Calculated properties

We ran SCAN+rVV10 on monoclinic CsRbH2Br2Cl2 (space group C2, monoclinic) and found that its effective mass of electrons is 0.40 mₑ.
When substitutional Hf on the Ti site (Hf_Ti) (site 1 of 3) in tetragonal Ti5RuFe4 (space group P4/mmm, tetragonal) (substituted fraction x = 1/20) is calculated with PET-OMAD-S (machine-learned potential), the substitutional energy is 0.43 eV.
We ran MACE-MPA-0+D3(BJ) (machine-learned potential) on monoclinic ScSb5Se3Te6 (space group Cm, monoclinic) (remark: without LO-TO splitting) and found that its top zone-centre optical mode is 206 cm^-1.
When layered perovskite K2ZnF4(100) (10.2 Å thick film) is calculated with r²SCAN+D3(BJ), the surface energy per unit area is 0.54 J/m².
When neutral antisite Hg on the Zn sublattice (Hg_Zn) (site 4 of 5) in trigonal HgZn5S6 (space group P3m1, trigonal) (calculated in a cell of 48 atoms) is calculated with PBEsol, the average outward movement of the atoms coordinating the defect site is 0.160 Å and the largest displacement magnitude among host-lattice atoms is 0.216 Å.
We ran PBEsol on a (001) film of TiPd2 (about 9 Å thick, with Co for the outermost Pd) and found that its E_vac − E_F is 4.38 eV.
We ran HSE12s on the (101) surface of Sc2Cu2Sn (space group P4/mbm) (7.8 Å film) and found that its E_vac − E_F is 3.13 eV.
We ran r²SCAN on Cr substituting for Nb in HfNb2AlC2 (space group P63/mmc) (8.33% Cr) and found that its DOS near E_F (about ±0.4 eV) is 0.303 states/eV per atom, its spin polarisation in the vicinity of the Fermi level is 3.50 %, its total spin moment per cell is 2.589 Bohr magnetons and its maximum local spin moment is 2.326 Bohr magnetons.
We ran HISS on substitutional Sb on the P site (Sb_P) (site 2 of 2) in triclinic CsP2H3O6 (space group P-1, triclinic) (substituted fraction x = 1/4) and found that its calculated maximum gap around the Fermi energy is 6.250 eV and its calculated occupied-unoccupied gap is 6.250 eV.
When orthorhombic TiGeTe4 (space group Cmc21, orthorhombic) is calculated with SevenNet-0+D3(BJ) (machine-learned potential), the average volume per atom is 26.5 Å³/atom.
We ran HSE06 on monoclinic Zr2TiC2(010) (space group C2/m, monoclinic) (4.7 Å thick film) and found that its DOS near E_F (about ±0.2 eV) is 0.561 states/eV per atom.
We ran SevenNet-0 (machine-learned potential) on a neutral Pd vacancy in YbPd (space group Pm-3m) (32-atom cell, Pd-rich) and found that its formation enthalpy is 1.49 eV.
We ran rVV10 on orthorhombic Sb2OS2(100) (space group Cmc21, orthorhombic) (7.7 Å thick film) (remark: doubtful: the cells may differ in a second way, such as a distortion that only some of them made, so their differences needn't come from the stated change) and found that its EA is 4.09 eV.
We ran LDA on tetragonal Zr4Ag3(100) (space group I4/mmm, tetragonal) (8.4 Å thick film) and found that its E_vac − E_F is 3.17 eV.
When rhombohedral Cs2TlTiCl6 (space group R-3, rhombohedral) is calculated with r²SCAN+D3(BJ), the maximum local spin moment is 0.872 Bohr magnetons.
We ran HSE06+D3(BJ) on a neutral S vacancy (site 5 of 10) in Hf3ZrTaS10 (space group P3m1) (45-atom cell, from the pure elements) (remark: doubtful: it includes the strain energy of another functional's geometry) and found that its formation enthalpy is 4.37 eV.